Crystal	Symmetry	System	Theory	Remark	Result
orthorhombic Ba2LaAcO4Br2	Amm2	-	TASK	doubtful	harmonic average of the effective mass of holes over crystal directions 5.048 m_e
trigonal In2Al4As3P3	P3m1	+0.75% isotropic strain within the (0001) plane	GGA-PBEsol	-	harmonic average of the effective mass of holes over crystal directions 0.241 m_e; elastic strain energy 1.217 meV atom⁻¹; average in-plane normal stress (+ tensile, − compressive) 1.126 GPa
Hf2PtSe6	R-3	-	rMS-RPBEl	-	harmonic average of the effective mass of holes over crystal directions 0.348 m_e
tetragonal CsKH2Cl4	I422	-	WC	doubtful	harmonic average of the effective mass of holes over crystal directions 1.505 m_e